Calculated properties

r2SCAN with spin–orbit coupling predicts that holes in In$_{2}$Zn$_{3}$F$_{8}$ (C2/m) has a Seebeck coefficient at 300 K (doping 1e+18 per cm³) of 609 μV/K, a Seebeck coefficient at 300 K (doping 1e+19 per cm³) of 410 μV/K, a Seebeck coefficient at 300 K (doping 1e+20 per cm³) of 216 μV/K and a Seebeck coefficient at 300 K (doping 1e+21 per cm³) of 59 μV/K.
r2SCAN+rVV10 gives BaGeS$_{2}$ (P2$_{1}$/c) (at T = 300 K) a lattice thermal conductivity within one 100 nm grain (a) of 1.0 W/(m K), a lattice thermal conductivity within one 100 nm grain (b) of 0.50 W/(m K) and a lattice thermal conductivity within one 100 nm grain (c) of 1.1 W/(m K).
r2SCAN gives HoSeF (Pnma) a static dielectric constant of 12.5.
r2SCAN+rVV10 predicts that Nd$_{2}$TeS$_{2}$ (P-3m1) has a rms displacement along one axis at 298 K (Nd) of 0.096 Å, a rms displacement along one axis at 298 K (Te) of 0.098 Å and a rms displacement along one axis at 298 K (S) of 0.098 Å.
r2SCAN predicts that MoSmO$_{4}$F (P2$_{1}$/c) (at T = 600 K) has a median free path (heat carriers) of 8.6 nm, a median speed (heat carriers) of 2.3 km/s and a median lifetime (heat carriers) of 2.9 ps.
r2SCAN and HSE06 gives urusovite (CuAlO$_{5}$As) a static dielectric constant of 5.8.
r2SCAN predicts that TiZrCuO$_{5}$ (P2$_{1}$2$_{1}$2$_{1}$) has a nearest neighbours (Ti–O) of 1.84 Å, a nearest neighbours (Cu–O) of 1.92 Å and a nearest neighbours (Zr–O) of 2.09 Å.
r2SCAN predicts that GaBaSbO$_{5}$ (C2/c) has a highest polar longitudinal frequency of 815 cm-1.
r2SCAN+U gives VCrO$_{3}$ (R3c) (remark: without LO-TO splitting) a highest zone-center phonon frequency of 670 cm⁻¹.
HSE06 with spin–orbit coupling gives negative charge carriers (e⁻) in AlSO₅H (C2/c) a highest power factor over relaxation time (300 K) of 2.9 ×10¹⁰ W/(m K² s), a highest power factor over relaxation time (600 K) of 8.0 ×10¹⁰ W/(m K² s) and a highest power factor over relaxation time (900 K) of 14 ×10¹⁰ W/(m K² s).
r2SCAN with spin–orbit coupling predicts that holes in Sr$_{2}$OTe (P4/nmm) has a highest power factor over relaxation time (300 K) of 9.4 ×10¹⁰ W/(m K² s), a highest power factor over relaxation time (600 K) of 24 ×10¹⁰ W/(m K² s) and a highest power factor over relaxation time (900 K) of 39 ×10¹⁰ W/(m K² s).
r2SCAN and PBEsol+U predicts that Ir$_{2}$SrO$_{6}$ (P-31m) has a static dielectric constant of 22.6.
r2SCAN gives NbP$_{2}$S$_{8}$ (P-4n2) (at T = 300 K) a median free path (heat carriers) of 47 nm, a median speed (heat carriers) of 1.5 km/s and a median lifetime (heat carriers) of 24 ps.
r2SCAN gives NiAs-type scandium monotelluride a highest phonon energy of 26 meV.
r2SCAN with spin–orbit coupling predicts that AuYbSb (P6$_{3}$mc) (remark: The undoped crystal's own electrons and holes change the coefficient by 10 μV/K or more up to 10²¹ per cm³ at 300 K, up to 10²¹ at 600 K and up to 10²¹ at 900 K, and the second set's often at heavier doping and lower temperature too. Those values, of which some even have their sign reversed, hang on the overlap, and on giving electrons and holes the same relaxation time. r2SCAN can close a real gap) has a undoped carriers of each sign (300 K) of 3.7e+20 per cm³, a undoped carriers of each sign (600 K) of 8.2e+20 per cm³ and a undoped carriers of each sign (900 K) of 1.6e+21 per cm³.
r2SCAN with spin–orbit coupling gives holes in monoclinic MoY$_{2}$O$_{6}$ a Seebeck coefficient at 900 K (doping 1e+18 per cm³) of 708 μV/K, a Seebeck coefficient at 900 K (doping 1e+19 per cm³) of 510 μV/K, a Seebeck coefficient at 900 K (doping 1e+20 per cm³) of 310 μV/K and a Seebeck coefficient at 900 K (doping 1e+21 per cm³) of 104 μV/K.